Simulation summary

| compound | symmetry | system | method | phononic part of the thermal conductivity [W/(m K)] | isotopically pure κph [W/(m K)] | κL at 100 nm grain size [W/(m K)] | lattice thermal diffusivity αL [mm²/s] | volumetric heat capacity at constant volume [MJ/(m³ K)] | mode-heat-capacity-weighted average anharmonic linewidth as a percentage of frequency |
|---|---|---|---|---|---|---|---|---|---|
| orthorhombic-I ZrO2 | Pbca | at 600 K | r2SCAN | 5.5 | 5.6 | 4.4 | 1.6 | 3.39 | 3.8 |
| Y4C7 | P21/c, monoclinic | at a temperature of 600 K | r2SCAN | 2.5 | 2.5 | 2.1 | 1.0 | 2.51 | 3.7 |